First-principles data

Task: estimate the HSE06 hybrid DFT result for the Sn3Pt2Sc3 (10-10) surface (space group No. 189) (thickness t = 19.3 Å) (remark: doubtful: it includes the strain energy of another functional's geometry).
Answer: surface energy γ 1.45 J/m2

Task: estimate the DFT (PBEsol) result for a neutral Ge vacancy (site 2 of 2) in a sheet of GeAs2 (48-atom cell).
Answer: EA 4.68 eV

Task: estimate the rVV10 result for Te2AsPS (space group No. 12) (remark: doubtful: the cell and its end members may not have kept one structure).
Answer: ΔH_mix relative to Te2As2S (R-3m) and Te2P2S (R-3m) 6.196 meV atom⁻¹

Q: What does HSE06 hybrid DFT give for Zn3Ir2NiLa3 (space group No. 189)?
A: The theoretical band-gap energy is 0.00 eV.

Q: What does r2SCAN meta-GGA give for Ta2LiNaS4 (space group No. 164)?
A: The electron effective mass m* is 0.53 m₀.

Task: estimate the r2SCAN meta-GGA result for Fe-site Al (8-fold site) in SnFe6Si (space group No. 123) (substituted fraction x = 1/24).
Answer: electronic density of states near the Fermi level (within about 0.4 eV) 0.716 states/eV per atom, spin polarization ratio near the Fermi energy -45.57 %, total spin magnetic moment of the cell 51.33 μ_B and maximum site-projected spin moment 2.732 μ_B

Q: What does DFT (PBEsol) give for Zn2Cd2MgS5 (space group No. 8) (remark: without LO-TO splitting)?
A: The highest Γ-point phonon frequency is 363 1/cm.

Task: estimate the DFT (PBEsol) result for Ir3Mo2Si4 (space group No. 44).
Answer: formation energy from the elements -0.42 eV/atom

Q: What does HISS+SOC give for the BiAu (110) surface (space group No. 225) (thickness t = 10.3 Å)?
A: The theoretical band-gap energy is 0.00 eV.

Q: What does HSE06 hybrid DFT give for Te-site P (site 2 of 2) in Ca4SeTe3 (space group No. 65) (P doping level: 16.7%)?
A: The theoretical largest Eg near the Fermi energy is 2.095 eV and the theoretical E_LUMO − E_HOMO is 0.000 eV.

Task: estimate the DFT (PBEsol) result for a neutral Cl vacancy (site 1 of 2) in Cs2NiCl5 (space group I4mm) (32-atom cell).
Answer: total spin magnetic moment of the cell 3 μ_B and maximum site-projected spin moment 0.619 μ_B

Q: What does HSE06 hybrid DFT give for O-site H (6-fold site) in hexagonal yttrium sesquioxide (space group No. 164) (H doping level: 5.56%) (remark: doubtful)?
A: The total spin magnetic moment of the cell is 0.000 μ_B and the maximum site-projected spin moment is 0.000 μ_B.

Task: estimate the HSE06 hybrid DFT result for the ZnCdMgTe3 (010) surface (space group No. 44) (thickness t = 8.9 Å).
Answer: average distance from each atom to its closest neighbor 2.698 Å, extent of the slab's atomic coordinates along the surface normal 7.298 Å and shortest interatomic distance 2.611 Å

Q: What does SevenNet-0 (machine-learned potential) give for Sn2Sr3GeF18 (space group No. 71)?
A: The frequency of the highest optical mode at Γ in the computed cell is 614.0 1/cm and the ΔH_mix relative to SrSnF6 (Fm-3m) and SrGeF6 (Fm-3m) is 2.327 meV atom⁻¹.

Q: What does r2SCAN meta-GGA give for the Ga2Nb2Hf (100) surface (space group No. 127) (thickness t = 10.5 Å)?
A: The average distance from each atom to its closest neighbor is 2.631 Å, the extent of the slab's atomic coordinates along the surface normal is 9.094 Å and the shortest interatomic distance is 2.532 Å.

Q: What does DFT (PBEsol) give for Sb-site Ge (site 5 of 5) in In7P2Sb5 (space group No. 1) (substituted fraction x = 1/10)?
A: The ΔE_sub is 0.60 eV.

Q: What does r2SCAN meta-GGA give for In-site Hg in In2Ca5 (space group No. 15) (substituted fraction x = 1/8)?
A: The ΔE_sub is 0.34 eV.

Q: What does HSE06 hybrid DFT give for a neutral missing O atom in NiBa4O6 (space group No. 167) (supercell size: 44 atoms)?
A: The theoretical largest Eg near the Fermi energy is 2.550 eV, the theoretical E_LUMO − E_HOMO is 2.550 eV, the total spin magnetic moment of the cell is 2 μ_B and the maximum site-projected spin moment is 0.894 μ_B.

Task: estimate the MACE-MPA-0 (machine-learned potential) result for Ga5Hf2 (space group No. 127).
Answer: softest optical mode frequency at q = 0 (negative if unstable) 36.70 1/cm

Q: What does DFT-LDA give for O-site Cl (site 2 of 2) in Cu2ScYO4 (space group No. 164) (substituted fraction x = 1/16)?
A: The total spin magnetic moment of the cell is 0.999 μ_B and the maximum site-projected spin moment is 0.138 μ_B.

Q: What does PET-MAD-S 1.6 (machine-learned potential) give for a neutral missing W atom (site 2 of 3) in W3NbS3Se5 (space group No. 8) (24-atom supercell, referenced to the pure elements) (remark: doubtful: it includes the strain energy of another functional's geometry)?
A: The ΔEf is 3.97 eV.

Q: What does r2SCAN meta-GGA give for a neutral missing Hf atom (14-fold site) in Zn3FeHf4 (space group No. 123) (32-atom supercell, referenced to the pure elements) (remark: doubtful: it includes the strain energy of another functional's geometry)?
A: The ΔEf is 2.63 eV.

Task: estimate the HSE06 hybrid DFT result for the (010) surface of Ca2CrNbO6 (space group P21/c) (11.0 Å film) (remark: not the ground state).
Answer: maximum site-projected spin moment 2.557 μ_B

Task: estimate the HSE06 hybrid DFT result for S-site P (site 1 of 7) in Zn6Mg2S7Se (space group No. 6) (substituted fraction x = 1/14) (remark: doubtful).
Answer: theoretical largest Eg near the Fermi energy 1.699 eV, total spin magnetic moment of the cell 1 μ_B and maximum site-projected spin moment 0.299 μ_B